{"compound": "gas-phase reaction Al(iPr-amd)I2 → Al(iPr-amd)I + I", "system": "iPr-amd: N,N'-diisopropylacetamidinate", "method": "ωB97M(2)//PBE0-D3(BJ)", "remark": "not checked against measurements", "molar enthalpy of reaction at 298 K [kJ/mol]": 368.9}
{"compound": "gas-phase reaction ZrI4 + HF → ZrFI3 + HI", "method": "ωB97M-V//PBE0-D3(BJ)", "remark": "not checked against measurements", "reaction enthalpy change, ΔH_rxn (298 K) [kJ/mol]": -38.8, "reaction Gibbs free energy at 298 K and 1 bar [kJ/mol]": -46, "reaction Gibbs free energy at 500 K and 1 bar [kJ/mol]": -52, "reaction Gibbs free energy at 700 K and 1 bar [kJ/mol]": -59}
{"compound": "ligand redistribution BBr3(g) + SiH3N(CH3)2(g) → BBr2N(CH3)2(g) + SiH3Br(g)", "method": "PBE0-D3(BJ)//ωB97X-D3(BJ)", "remark": "not checked against measurements", "enthalpy change from reactants to products at 298 K [kJ/mol]": -119.2}
{"compound": "gas-phase reaction P(NMe2)3 + HF → PF(NMe2)2 + HNMe2", "method": "r2SCAN-D4//PBE0-D3(BJ)", "remark": "not checked against measurements", "reaction enthalpy change, ΔH_rxn (298 K) [kJ/mol]": -55.7}